DFT results

crystal, system, method, result
fourth transition state in the aqueous oxidation of the Ge-Si bond of Ge(OH)3-SiH3 (a cluster model of SiGe) by peracetic acid with HF, "3 further explicit waters, etchant at 1 mol/L, its parts already together, multistep oxidation; at this point: Ge-Si breaks", B3LYP-D4/C-PCM, Ge-Si distance (bond to the leaving group) 2.583 Å; magnitude of the imaginary frequency 200 cm-1
"transition state in the aqueous cleavage of the Ge-Si bond of Ge(OH)-Si at a corner of a ten-atom cage cut from silicon and capped with H, as on a (111) face, with Si elsewhere (a cluster model of SiGe) by F⁻", "3 further explicit waters, etchant at 1 mol/L, direct path with no adduct; at this point: Ge-F forms, Ge-Si breaks and H transfer", B3LYP-D4/C-PCM, Ge-Si distance (bond to the leaving group) 4.131 Å; magnitude of the imaginary frequency 1160 cm-1; Ge-F distance (forming bond) 1.843 Å; angle between the forming bond and the bond to the leaving group 145 degrees
"first intermediate in the aqueous cleavage of the Ge-Si bond of Ge(OH)2-Si on an edge of a ten-atom cage cut from silicon and capped with H, as on a (100) face, with Si elsewhere (a cluster model of SiGe) by OH⁻", "3 further explicit waters, etchant at 1 mol/L, associative path; at this point: adduct", B3LYP-D4/C-PCM, Ge-Si distance (bond to the leaving group) 2.411 Å
second transition state of water attack on the SiGe model cluster Ge(SiH3)(OH)2-SiH3 in aqueous solution (Ge–Si cleavage pathway), "2 further explicit waters, in pure water, direct path with no adduct; at this point: 2 H transfers", B3LYP-D4/C-PCM, Ge-Si distance (bond to the leaving group) 4.027 Å; magnitude of the imaginary frequency 651 cm-1
"first TS in the aqueous-phase, NH3-promoted hydrolysis of the Ge-Si bond of SiGe modeled as the cluster GeH(OH)2-SiH3", "3 further explicit waters, etchant at 1 mol/L, associative path; at this point: Ge-O forms and H transfer", B3LYP-D4/C-PCM, Ge-Si distance (bond to the leaving group) 2.390 Å; magnitude of the imaginary frequency 927 cm-1; Ge-O distance (forming bond) 2.196 Å; angle between the forming bond and the bond to the leaving group 83 degrees